First-principles data

Q: What does DFT-PBEsol give for hP12-WB2 (P63/mmc)?
A: The elastic stiffness constant C33 is 714.4 GPa, the elastic stiffness constant C44 is 240.2 GPa, the Voigt-Reuss-Hill Poisson ratio ν_VRH is 0.221, the longitudinal sound speed in the polycrystalline material is 7.180 km s⁻¹, the transverse acoustic velocity vT in polycrystalline form is 4.299 km s⁻¹ and the Debye temperature from elastic constants is 679.4 K.

Task: estimate the DFT-r2SCAN result for AlO4Zn2 (No. 139).
Answer: volume 9.9 Å³ per atom